Simulation summary

MgO with the sodium chloride structure, (111) film clamped to the lattice of TiN, space group R-3m, pseudocubic axes a ≤ b ≤ c by r2SCAN+rVV10 (remark: not checked against measurements; functionals give different space groups) -> lattice constant a 4.207 Å, lattice constant b 4.207 Å, lattice constant c 4.207 Å, volume per formula unit 18.62 Å³, largest deviation of a cell angle from 90° 0.5 degrees
Lu$_{3}$Ge$_{4}$ (lutetium germanide) (Cmcm, No. 63), a is the shortest and c the longest lattice vector by r²SCAN -> lattice constant a 3.962 Å, lattice constant b 10.417 Å, lattice constant c 14.003 Å